Computed values

Within r2SCAN, BaBiAlO4 (P21/m) is found to have a mean Bader charge (Ba) of 1.62 e, a mean Bader charge (Bi) of 1.81 e, a mean Bader charge (Al) of 2.54 e and a mean Bader charge (O) of -1.49 e.

Within r2SCAN, intermetallic Mg3CoPd2Sn3 (No. 189) is found to have a mean Bader charge (Mg) of 1.60 e, a mean Bader charge (Co) of -0.75 e, a mean Bader charge (Pd) of -1.51 e and a mean Bader charge (Sn) of -0.34 e.

Ca5Sn2N6 (C2/m) was studied in r2SCAN, where its mean Bader charge (Ca) equals 1.48 e, its mean Bader charge (Sn) equals 1.68 e and its mean Bader charge (N) equals -1.79 e.

Ni6Ge2Sb (No. 189) was studied in r2SCAN, where its mean Bader charge (Ni) equals -0.05 e, its mean Bader charge (Ge) equals 0.07 e and its mean Bader charge (Sb) equals 0.16 e.